amorphous In-Ga-Zn oxide (In:Ga:Zn = 2:2:1), O atom (bonded to 2 In and 1 Zn; 3.12 Å from the defect) at interstitial H (charge -1; as a hydroxyl; nearest metals In at 2.5 Å, In at 2.7 Å, Ga at 2.8 Å, In at 2.8 Å and In at 2.9 Å); HSE06 on r2SCAN geometries (remark: such values missed their lab check; a learned potential made the glass; metals trap two of the electrons, and in HSE06 such forms are almost never as stable as charge +1); C_Q (e²qQ/h) of ¹⁷O 6.18 MHz
amorphous SiO2 surface bearing 4.1 OH groups per nm², reaction O-[C3H9Si]* + ZrCl4 → O-ZrCl3* + [C3H9Si]Cl at a full inhibitor layer of (dimethylamino)trimethylsilane (bound by SiMe3(NMe2) + H* → SiC3H9* + C2H7N; 2.8 per nm²), less one molecule per cell,, 1.45 nm² surface unit cell, gas-phase pressure of 10 Pa; transition-state theory on ωB97M-V//r2SCAN+rVV10 (remark: not checked against measurements; one patch of a glass that a learned potential made; the slab has a lower form; with estimated vibrations); log10(net TOF / s⁻¹) at 150 °C, without competing reactions -5.8; log10(net TOF / s⁻¹) at 250 °C, without competing reactions -4.7; log10(net TOF / s⁻¹) at 350 °C, without competing reactions -4.0
MoF6 adsorbed on amorphous Si3N4 with 4.3 NH2 and 4.3 NH per nm², undissociated, 0.86 molecules/nm²; RPBE-D3//r2SCAN+rVV10 (remark: not checked against measurements; the gap nearly closes, so it's sensitive to the cell and method; one small patch, and a learned potential made the glass; the surface is metastable, as it has a lower form; at best metastable, as a reacted form is lower in r2SCAN+rVV10); binding energy to the surface (negative if bound) -0.83 eV
the Σ41 (540)[001] symmetric tilt grain boundary in CsCl-type IrAl; RPBE (remark: not checked against measurements; a lower structure may exist; may depend on the cell's size); interfacial energy of the grain boundary 1.083 J/m²
borosilicate glass with four B to 15 Si (modelled as Si30B8O72), reaction B-O + NH3 → B-NH2 + H-O of one molecule with one B-O bond, at one 1.37 Å bond picked for a low product, with the attacked B bonded to 3 O, and the leaving O to 2 B at an angle of 130° to the bond; rev-vdW-DF2 on r2SCAN+rVV10 geometries (remark: the same calculation in r2SCAN+rVV10 missed its lab check on reaction energies; the glass is a bond-switching model); ΔE_rxn (vs. free molecule + empty glass, negative = favourable) -0.65 eV
an antiparallel bilayer of WS2 in AbA BaB stacking, sites lettered from the bottom, anions in capitals; r2SCAN+rVV10 (remark: not checked against measurements); E_VBM(Γ) − E_vac (top side) -5.537 eV; fraction of the VBM state localized on layer 1 from the bottom 50 %; fraction of the VBM state localized on layer 2 from the bottom 50 %; E_CBM(K) − E_vac (top side) -3.987 eV; proportion of the conduction-band-edge state localised in layer 1 from the bottom 50 %; proportion of the conduction-band-edge state localised in layer 2 from the bottom 50 %
fluorine substituting for oxygen in amorphous In2O3, O site, first-shell In at 2.12, 2.15, 2.17 and 2.47 Å in the undefected cell; HSE06 (remark: a learned potential made the glass; not checked against measurements; one site in one model); reaction energy for filling the oxygen vacancy with ½F2 (charge state 0 → +1, Fermi level at the CBM, negative if favorable) -4.69 eV; reaction energy for filling the oxygen vacancy with ½F2 (charge state +2 → +1, Fermi level at the CBM, negative if favorable) -3.91 eV
wurtzite GaN, defect pair of the hydrogen interstitial and phosphorus incorporated on the nitrogen sublattice, charge 0, spin 1/2, about Cs symmetry, nucleus: Ga with 4 N at 1.91 to 1.96 Å, 4.21 Å from the atom with the most spin, mean of 2 alike; HSE06 (remark: this charge is never the stable one); CQ(⁶⁹Ga) 6.46 MHz; quadrupole asymmetry parameter 0.48; site spin magnetisation (Voronoi-cell integration) 0.005 electrons; PAW-sphere s spin population of the atom 0.002 electrons; atomic p spin population ρp (PAW sphere) 0.003 electrons; atomic d spin population ρd (PAW sphere) 0.001 electrons
antiparallel bilayer of MoSe2 on WSe2 midway between AbA BaB and AbA CbC stacking, stacking written from the bottom layer up, anion sites capitalized, lattice mismatch fully accommodated by strain, field-effect doping with two symmetric gates, 300 K electronic temperature, no relaxation upon doping; r2SCAN+rVV10 (remark: not checked against measurements); electronic free energy relative to AbA BaB stacking with 3×10¹³ electrons per cm² 23.32 meV per unit cell
coherent epitaxial Au layer on a one-monolayer-thick WS2 sheet; r2SCAN+rVV10; equibiaxial mismatch strain εxx = εyy relative to the film's own fcc (111) (tensile > 0) 9.3 %
clean Ru(0001) surface, reaction [C6H15O3Si]* + HfCl4 → Cl* + [C6H15O3Si]HfCl3* at a full inhibitor layer of trimethoxy(propyl)silane (bound by Si(nPr)(OMe)3 → SiC6H15O3* + ½ H2; 1.9 per nm²), 1.57 nm² surface unit cell, gas-phase pressure of 10 Pa; transition-state theory on optB88-vdW//r2SCAN+rVV10 (remark: not checked against measurements; from a constrained structure, not a true saddle; with estimated vibrations); log10 of the rate constant from the adsorbed state in s⁻¹ at 250 °C 5.0
transfer of NO from adsorbed Mo(NO) to the Mo(111) surface, leaving a Mo adatom; rev-vdW-DF2 (remark: this method puts whole depositions too far uphill); reaction energy with each species adsorbed separately -0.21 eV
AlN:Mg,Mo (25 and 8.33 cat%, respectively), layered hexagonal structure with the layers fixed flat, zero external stress, random alloy modelled by one Al32Mg12Mo4N48 SQS; r²SCAN (remark: not checked against measurements); a-axis length 3.387 Å; c-axis lattice constant 4.231 Å
a-InGaZnO4 cooled at a rate of 270 × 10¹² K/s, O atom (bonded to 2 In and 1 Zn; 2.65 Å from the defect) at an O vacancy (charge 0; the missing O was bonded to 1 In, 1 Ga and 2 Zn; nearest metals Ga at 1.7 Å, In at 1.8 Å, Zn at 2.5 Å, Zn at 2.6 Å and Ga at 3.4 Å); LAK on r2SCAN geometries (remark: such values missed their lab check; a learned potential made the glass; the sign means little, as η is near 1); C_Q (e²qQ/h) of ¹⁷O 5.02 MHz
orthorhombic AlCu3 in #59, free-standing (100) slab, 0.21 nm thick,, thickness of 1 atomic layer, axes chosen so that b is longer than a; RPBE on rescaled r2SCAN geometries; g(EF), electronic density of states per atom at the Fermi level 0.453 states/(eV atom)
BO adsorbed on Rh(111); rev-vdW-DF2; Bader charge on the adsorbate (net) -0.15 e; ΔΦ (after minus before adsorption) at one adsorbate per 1.01 nm² 0.83 eV; largest harmonic frequency of the adsorbed species 1654 cm^-1
decomposition of adsorbed CC(C)NH2 to adsorbed CCNH2 and adsorbed atomic carbon on the Co(0001) surface; harmonic transition-state theory on rev-vdW-DF2 (remark: this method missed its lab check on barriers); log10 of the forward rate coefficient in s⁻¹ at 200 °C 1.9; log10 of the forward rate coefficient in s⁻¹ at 300 °C 3.9; log10 of the forward rate coefficient in s⁻¹ at 400 °C 5.4; lg(k_rev/s⁻¹) at 300 °C, site-normalised, unit coverages 5.7
polar orthorhombic (Pca21) HfO2 with Ce on 6.25% of the cation sites, cell relaxed to zero stress, single Hf30Ce2O64 SQS, lowest-energy polarization inversion path found with no imposed uniformity, 32 f.u.; HSE06 on r2SCAN+rVV10 geometries (remark: not checked against measurements); ferroelectric switching barrier 67.5 meV per formula unit
cubic RuSi in #221, silicon atoms randomly occupying ruthenium lattice sites, 11.8 defects per 100 lattice sites, i.e. 24% of the Ru sublattice; PBEsol (remark: the lattice partly rebuilt itself on relaxing; a cell changed shape, which a film might not allow; not fully relaxed); g(EF), electronic density of states per atom at the Fermi level 0.28 states/(eV atom)
a-In–Ga–Zn–O with cation ratio In:Ga:Zn = 1:1:2, In atom (bonded to 5 O at 2.03 to 2.30 Å), pristine, quenched model 2; r²SCAN (remark: such values missed their lab check, which had only other elements; a learned potential made the glass); ¹¹⁵In quadrupolar coupling constant C_Q -219 MHz; η (EFG) 0.68
nonpolar orthorhombic Pbcn polymorph of HfO2 at an Ba cation fraction of 3.12% and a compensating O-vacancy site fraction of 1.56%, lattice-matched to the polar phase's (001) plane under +1% biaxial strain, own minimum-energy orientation, cation disorder from a single Hf31BaO63 SQS; HSE06 on r2SCAN+rVV10 geometries (remark: not checked against measurements); relative energy (polar Pca2_1 film = 0) 34.6 meV per formula unit
a-In–Ga–Zn–O with cation ratio In:Ga:Zn = 2:1:1, Zn atom (bonded to 5 O; 3.48 Å from the defect) at an O vacancy holding one H (charge -1; as H on metal; the missing O was bonded to 1 In, 1 Ga and 1 Zn; nearest metals Zn at 1.9 Å, In at 2.2 Å, Ga at 2.4 Å, Ga at 3.0 Å and Ga at 3.4 Å); LAK on r2SCAN geometries (remark: such values missed their lab check; a learned potential made the glass; metals trap two of the electrons, and in HSE06 such forms are almost never as stable as charge +1; includes a lasting rearrangement of the glass); electric quadrupole interaction constant C_Q(⁶⁷Zn) -11.7 MHz
antipolar orthorhombic (Pbca) ZrO2 with Y on 6.25% of the cation sites and Ta on 6.25% of the cation sites, clamped to the polar phase's (001) plane at 0% biaxial strain, in its own lowest orientation, one quasi-random Zr28Y2Ta2O64 cell; r2SCAN+rVV10; effective number of nearest neighbors of O 3.4; average first-shell bond length of O 2.143 Å
gaseous SiCl2I, name: dichloroiodosilyl radical; CCSD(T)//ωB97X-D3(BJ) (remark: not checked against measurements); IE_v 8.60 eV; electron affinity at the fixed neutral geometry 2.08 eV; adiabatic electron affinity Eea 3.06 eV; anion vertical detachment energy 3.72 eV